An In atom (bonded to 5 O at 2.06 to 2.47 Å) in a-InGaZnO (In:Ga:Zn = 3:2:1) (defect-free, quenched sample 8) was studied in HSE06 on r²SCAN geometries (remark: such values missed their lab check, which had only other elements; a learned potential made the glass), where its ¹¹⁵In nuclear quadrupole coupling constant (C_Q) equals -135 MHz.

Within LAK on r²SCAN geometries, an In atom (bonded to 5 O; to 6 O without the defect; 2.60 Å from the defect) at an O vacancy with one H 4.6 Å away (charge +1; as H on metal; the missing O was bonded to 1 In and 3 Zn; the metals nearest to the vacant site are Zn at 1.9 Å, Zn at 2.3 Å, In at 2.6 Å, Zn at 2.9 Å and Ga at 3.2 Å) in a-InGaZnO4 model prepared by cooling at 270 K/ps (remark: such values missed their lab check, which had only other elements; a learned potential made the glass; includes a lasting rearrangement of the glass) is found to have a ¹¹⁵In nuclear quadrupole coupling constant (C_Q) of 203 MHz.

An In atom (bonded to 6 O at 2.07 to 2.44 Å) in amorphous In-Ga-Zn oxide (In:Ga:Zn = 1:1:2) (defect-free, quenched sample 7) was studied in r2SCAN meta-GGA (remark: such values missed their lab check, which had only other elements; a learned potential made the glass), where its ¹¹⁵In nuclear quadrupole coupling constant (C_Q) equals 247 MHz and its EFG asymmetry parameter η equals 0.20.

An In atom (bonded to 5 O; to 6 O without the defect; 2.43 Å from the defect) at an O vacancy with one H 2.5 Å away (charge -1; as H on metal; the missing O was bonded to 4 In; the metals nearest to the vacant site are In at 1.6 Å, In at 1.9 Å, In at 2.4 Å, In at 2.6 Å and Zn at 3.6 Å) in amorphous InZnO_x (In/Zn = 2/1) was studied in r2SCAN meta-GGA (remark: such values missed their lab check, which had only other elements; a learned potential made the glass; it may ionize in a larger cell; metals trap two of the electrons, and in HSE06 such forms are almost never as stable as charge +1), where its ¹¹⁵In nuclear quadrupole coupling constant (C_Q) equals -58 MHz and its EFG asymmetry parameter η equals 0.83.

An In atom (with a share of the trapped electrons; neighbours O at 2.10, 2.15, 2.22 and 2.37 Å; nearest metal Zn at 2.77 Å; 1.71 Å from the defect) at an O vacancy (charge 0; the missing O was bonded to 2 In, 1 Ga and 1 Zn; nearest metals In at 1.7 Å, Zn at 1.9 Å, Ga at 2.1 Å, In at 2.7 Å and Zn at 3.7 Å) in a-InGaZnO (In:Ga:Zn = 2:1:3) was studied in r2SCAN meta-GGA (remark: such values missed their lab check, which had only other elements; a learned potential made the glass), where its ¹¹⁵In nuclear quadrupole coupling constant (C_Q) equals -187 MHz and its EFG asymmetry parameter η equals 0.76.

An In atom (bonded to 4 O; 3.68 Å from the defect) at an O vacancy holding two H (charge +2; as one H on metal and a hydroxyl; the missing O was bonded to 1 In and 3 Zn; nearest metals Zn at 1.7 Å, In at 1.9 Å, Zn at 2.2 Å, Zn at 2.7 Å and In at 3.3 Å) in amorphous InZnO_x (In/Zn = 1/2) was studied in r2SCAN meta-GGA (remark: such values missed their lab check, which had only other elements; a learned potential made the glass; the sign means little, as η is near 1), where its ¹¹⁵In nuclear quadrupole coupling constant (C_Q) equals 181 MHz and its EFG asymmetry parameter η equals 0.97.

Within HSE06 on r²SCAN geometries, an In atom (bonded to 5 O; 3.16 Å from the defect) at interstitial H (charge -1; as H on metal; nearest metals Ga at 1.6 Å, Ga at 1.8 Å, Ga at 2.9 Å, Ga at 3.1 Å and In at 3.2 Å) in amorphous In-Ga oxide (In:Ga = 1:2) (remark: such values missed their lab check, which had only other elements; a learned potential made the glass; usually not the lowest form at this charge; includes a lasting rearrangement of the glass) is found to have a ¹¹⁵In nuclear quadrupole coupling constant (C_Q) of -238 MHz.

An In atom (bonded to 6 O; 2.98 Å from the defect) at interstitial H (charge +1; as a hydroxyl; nearest metals In at 2.5 Å, In at 2.5 Å, In at 2.8 Å, In at 3.0 Å and In at 3.3 Å) in a-InGaZnO (In:Ga:Zn = 4:1:1) was studied in HSE06 on r²SCAN geometries (remark: such values missed their lab check, which had only other elements; a learned potential made the glass), where its ¹¹⁵In nuclear quadrupole coupling constant (C_Q) equals 133 MHz.

Within LAK on r²SCAN geometries, an In atom (bonded to 6 O; 2.37 Å from the defect) at interstitial H (charge +1; as a hydroxyl; nearest metals In at 2.4 Å, In at 2.4 Å, Ga at 2.4 Å, Zn at 2.6 Å and Zn at 3.2 Å) in a-InGaZnO (In:Ga:Zn = 3:1:2) (remark: such values missed their lab check, which had only other elements; a learned potential made the glass) is found to have a ¹¹⁵In nuclear quadrupole coupling constant (C_Q) of 167 MHz.

Within r2SCAN meta-GGA, an In atom (bonded to 6 O; 2.93 Å from the defect) at interstitial H (charge -1; as a hydroxyl; nearest metals Ga at 2.5 Å, In at 2.5 Å, In at 2.9 Å, In at 2.9 Å and Ga at 2.9 Å) in amorphous InGaO_x (In/Ga = 2/1) (remark: such values missed their lab check, which had only other elements; a learned potential made the glass; metals trap two of the electrons, and in HSE06 such forms are almost never as stable as charge +1; includes a lasting rearrangement of the glass) is found to have a ¹¹⁵In nuclear quadrupole coupling constant (C_Q) of 263 MHz and an EFG asymmetry parameter η of 0.67.

An In atom (with a share of the trapped electrons; neighbours O at 2.13, 2.16, 2.22 and 2.23 Å; nearest metal Ga at 2.68 Å; 1.6 Å from the defect) at an O vacancy (charge 0; the missing O was bonded to 2 In and 1 Ga; nearest metals In at 1.6 Å, Ga at 1.6 Å, In at 2.3 Å, In at 3.2 Å and Ga at 3.5 Å) in amorphous InGaO_x (In/Ga = 3/1) was studied in r2SCAN meta-GGA (remark: such values missed their lab check, which had only other elements; a learned potential made the glass), where its ¹¹⁵In nuclear quadrupole coupling constant (C_Q) equals -151 MHz and its EFG asymmetry parameter η equals 0.68.

An In atom (bonded to 5 O at 2.05 to 2.36 Å) in a-InGaZnO (In:Ga:Zn = 2:1:1) (defect-free, quenched sample 8) was studied in HSE06 on r²SCAN geometries (remark: such values missed their lab check, which had only other elements; a learned potential made the glass), where its ¹¹⁵In nuclear quadrupole coupling constant (C_Q) equals 195 MHz.

Within LAK on r²SCAN geometries, an In atom (bonded to 5 O; 3.11 Å from the defect) at interstitial H (charge -1; as a hydroxyl; nearest metals In at 2.3 Å, In at 2.7 Å, In at 2.7 Å, In at 2.8 Å and In at 3.1 Å) in In2O3 (amorphous) (remark: such values missed their lab check, which had only other elements; a learned potential made the glass; it may ionize in a larger cell; metals trap two of the electrons, and in HSE06 such forms are almost never as stable as charge +1; includes a lasting rearrangement of the glass) is found to have a ¹¹⁵In nuclear quadrupole coupling constant (C_Q) of 109 MHz.

An In atom (bonded to 6 O; 2.90 Å from the defect) at interstitial H (charge +1; as a hydroxyl; nearest metals In at 2.7 Å, In at 2.7 Å, In at 2.9 Å, Zn at 3.1 Å and In at 3.1 Å) in a-InGaZnO (In:Ga:Zn = 10:1:1) was studied in LAK on r²SCAN geometries (remark: such values missed their lab check, which had only other elements; a learned potential made the glass; the sign means little, as η is near 1), where its ¹¹⁵In nuclear quadrupole coupling constant (C_Q) equals 179 MHz.

An In atom (bonded to 6 O at 2.09 to 2.30 Å) in amorphous InZnO_x (In/Zn = 1/1) (defect-free, quenched sample 6) was studied in r2SCAN meta-GGA (remark: such values missed their lab check, which had only other elements; a learned potential made the glass), where its ¹¹⁵In nuclear quadrupole coupling constant (C_Q) equals -151 MHz and its EFG asymmetry parameter η equals 0.81.

An In atom (bonded to 4 O; to 5 O without the defect; 3.27 Å from the defect) at an O vacancy holding one H (charge +1; as H on metal; the missing O was bonded to 3 In; nearest metals In at 2.1 Å, In at 2.3 Å, In at 2.5 Å, Zn at 3.4 Å and In at 3.5 Å) in a-InGaZnO (In:Ga:Zn = 5:1:6) was studied in HSE06 on r²SCAN geometries (remark: such values missed their lab check, which had only other elements; a learned potential made the glass), where its ¹¹⁵In nuclear quadrupole coupling constant (C_Q) equals -406 MHz.